First-principles data

Calculations on Ba2SrCaSe3S (Pm) with DFT-r2SCAN yield an energy of formation of -2.36 eV per atom.
Calculations on O_S in orthorhombic cobalt sulfarsenide (No. 31) (1 in 8) with DFT-r2SCAN yield a substitution energy of -0.04 eV.